Computed values

1. Ba$_2$ScAlTe$_5$ (space group Cmc2$_1$): DD-RSH-CAM with spin-orbit coupling calculated E$_{gap}$ 1.67 eV